First-principles data

## tetragonal MoW₂O₉ (P4/mmm, no. 123), pressure: 2.5 GPa
rSCAN results
theoretical energy band gap: 0.2 eV

## orthorhombic ScB₃N₄ (Imm2, no. 44), pressure: 3 GPa
optB88-vdW results
theoretical energy band gap: 1.2 eV

## orthorhombic MoWSe₂Te₂ (Imm2, no. 44)
rSCAN results
theoretical energy band gap: 0.8 eV

## tetragonal SnK₂GeCl₆ (P4/mmm, no. 123), pressure: 4 GPa
HSE06+D3(BJ) results
theoretical energy band gap: 0.0 eV

## LaCuOS (P4/nmm), +1% biaxial strain in the (001) plane
HSE06 hybrid DFT results
theoretical energy band gap: 2.9 eV
experimental value: unstrained LaCuOS (P4/nmm): band gap 3.1 eV (298 K)

## trigonal ordered In₀.₂₅Ga₀.₇₅Se (P3m1, no. 156), +2.4% [112̄0] uniaxial strain
revPBE+D3(BJ) results
theoretical energy band gap: 0.4 eV

## rhombohedral PbSi₃CGe₃ (R3m, no. 160), pressure: 3 GPa
r2SCAN meta-GGA results
theoretical energy band gap: 0.0 eV

## tetragonal ordered Hf₀.₂₅Zr₀.₇₅O₂ (P4̄m2, no. 115)
HSE06@PBE results
theoretical energy band gap: 6.2 eV

## MnS (R-3m), +1.6% uniaxial strain along [0001]
revPBE+U results
theoretical energy band gap: 2.2 eV

## inverse spinel Cd2SnO4 (Imma)
HSE06@PBE results
theoretical energy band gap: 1.8 eV

## BaSrNBr (R3m)
HSE06@PBE results
theoretical energy band gap: 2.6 eV

## cubic magnesium sulphide (MgS) (F4̄3m, no. 216)
PBEsol+U results
theoretical energy band gap: 3.2 eV

## tetragonal Ga₂InN₃ (I4̄m2, no. 119)
PBE+D3(BJ) results
theoretical energy band gap: 0.6 eV

## orthorhombic tungsten(VI) oxide (WO₃) (Cmcm, no. 63), +3.6% [001] uniaxial strain
TPSS results
theoretical energy band gap: 1.0 eV
experimental value: unstrained WO3 (P21/c): band gap 2.7 eV

## orthorhombic NiCoFe₂ (Pmmm, no. 47), -1% [010] uniaxial strain
LAK results
theoretical energy band gap: 0.0 eV

## tetragonal Nb₃Mo₃CN₅ (P4mm, no. 99), with the lattice vectors of Ta₃Nb₃CN₅
AM05 results
theoretical energy band gap: 0.0 eV